Computed values

ordered Rb0.5K1.5NaP in P3m1 by GGA-PBEsol => bulk modulus K 18 GPa
HfAu2Al in Fm-3m by r²SCAN => formation energy from the elements -0.53 eV/atom
Ag1 Cl6 Sn1 Tl1 in P312 by r²SCAN => mean atomic volume 30.7 Å^3/atom
Mo2AsP in Imm2, on the lattice of Ta2AsP by BLYP => density of states within about 0.2 eV of the Fermi energy 0.841 states/eV per atom, average band velocity magnitude at EF 2.834 10⁵ m/s
Cl1 Cs3 F2 in P-3m1 by PET-MAD-S 1.6 (machine-learned potential) => formation energy from the elements -2.65 eV/atom
N1 Pd1 Zr2 in R-3m by GGA-PBEsol => density of states within about 0.2 eV of the Fermi energy 0.700 states/eV per atom, average band velocity magnitude at EF 3.145 10⁵ m/s, G_VRH 57.18 GPa, aggregate Young's modulus Y (VRH) 154.7 GPa, elastic constant C11 280.0 GPa, elastic constant C12 116.8 GPa
Ga1 Li2 Te4 Tl1 in I-4, +2% strain along the [001] axis, no transverse cell relaxation by PBEsol+D3 => strain energy per atom 1.644 meV atom⁻¹, uniaxial stress (+ tensile, − compressive) 0.852 GPa
Cs2PtS2 in Immm by HSE06 (remark: without LO-TO splitting) => top zone-centre optical mode 345 cm⁻¹